reaction Ni(tmeda)(C2H5)Cl* + H* → Ni(tmeda)Cl* + C2H6* on Al/Ni-terminated NiAl(110), tmeda: tetramethylethylenediamine | harmonic transition-state theory on rev-vdW-DF2 (remark: this method missed its lab check on barriers; further bonds break past the saddle) | log10 of the forward rate constant in s⁻¹ (200 °C, per site at unit coverages): 4.9 | log10 of the forward rate constant in s⁻¹ (300 °C, per site at unit coverages): 6.4 | log10 of the forward rate constant in s⁻¹ (400 °C, per site at unit coverages): 7.5 | log10 of the backward rate constant in s⁻¹ (300 °C, per site at unit coverages): -7.7
zinc-blende AlAs (F$\bar{4}$3m), point defect Sn$_\text{As}$ | r2SCAN meta-GGA (remark: the spin is unsure) | unpaired electrons (charge +2): 1 | unpaired electrons (charge 0): 1 | unpaired electrons (charge -1): 0.0 | local moment on the Sn atom (charge +2, in its PAW sphere): 0.26 μB | local moment on the Sn atom (charge 0, in its PAW sphere): 0.22 μB
Al$_{2}$O$_{3}$(0001) (α phase, bare surface), ligand transfer O* + SO2Cl2 → O-SO2Cl* + Cl*, which hands Cl to a top Al atom (originally bonded to 3 O), 1.37 nm² cell | HSE06-D3(BJ)//r2SCAN+rVV10 (remark: not checked against measurements) | adsorption energy before reaction (negative if bound): -1.29 eV | reaction energy (from the separated reactants to the product): -2.78 eV
an interstitial O2 molecule in amorphous In-Ga oxide (In:Ga = 1:5), at a site beside a void where it rests at charge 0 as a triplet O2 molecule, with O bonded to no metal, and O bonded to Ga at 2.34 Å | r2SCAN meta-GGA (remark: a learned potential made the glass; not checked against measurements, and a related check on crystals missed; one site in one model) | effective correlation energy U: 0.57 eV